Simulation summary

r2SCAN ΔSCF on r2SCAN+rVV10 geometries run on adsorbate-free W(110), O atom (bonded to Ru) of intact adsorbed RuO4, coverage 0.88 per nm² (remark: its lab check passed, but had no case like this; partly dissociated, with a bond stretched by over 18%; at best metastable, as a reacted form is lower; a charge-transfer final state, so the main line may lie higher) finished: oxygen 1s electron binding energy below the Fermi level after calibration against a single experimental peak = 530.01 eV